a-Al₂O₃ slab with 7.2 surface OH per nm², reaction tBuCOOH → O2CtBu* + H* (by O-H scission; tBuCOOH = pivalic acid), supercell area of 1.11 nm² | r2SCAN+rVV10 (remark: one patch of a glass that a learned potential made; the slab has a lower form) | partial charge of the reacting Al atom at the transition state from Bader analysis 2.60 e | partial charge of the reacting H atom at the transition state from Bader analysis 0.63 e